Calculated properties

[HSE06] rhombohedral ZnInGaO4 (zinc indium gallium oxide) (R3m), Na(In) center, ordered structure, neutral charge state: distance from Na to O (the 2 nearest O) = 2.19 Å, stretching force constant between Na and O (the 2 nearest O) = 3.3 eV/Å², distance from Na to O (the 3rd to 4th nearest O) = 2.25 Å, stretching force constant between Na and O (the 3rd to 4th nearest O) = 2.2 eV/Å², distance from Na to O (the 5th nearest O) = 2.35 Å, stretching force constant between Na and O (the 5th nearest O) = 1.0 eV/Å²